With r²SCAN+rVV10, we obtain for MoO2Cl2 adsorbed on a full inhibitor layer of methanethiol (bound by MeSH → CH3S* + ½ H2; 6.2 per nm²), less one molecule per cell, on clean TiN(100) surface (surface cell area 1.78 nm²) a minimum Mo(molecule)–S(inhibitor) distance of 2.42 Å, a nearest-neighbour distance from the molecule's O to surface Ti of 1.77 Å, a h(Mo) of the precursor above the uppermost heavy atom of the unperturbed layer of -0.1 Å and a net Bader charge of the adsorbed molecule of -1.39 e.